Calculated properties

Within HISS, As substituting for Ga near the interface of Al2O3 with the cation-terminated In0.5Ga0.5As(001) surface (interface 1, upper (001) surface of In0.5Ga0.5As, cation-terminated, adjoining Al2O3: site 0.6 Å within In0.5Ga0.5As, bonded to 2 As + 2 O) (remark: one site in one model; one charge is only metastable; not converged with the cell's size; the same calculation in HSE06 missed its lab check) is found to have a defect transition level (0/-1) above E_V of In0.5Ga0.5As of 1.81 eV and a defect transition level (0/-2) above E_V of In0.5Ga0.5As of 1.86 eV.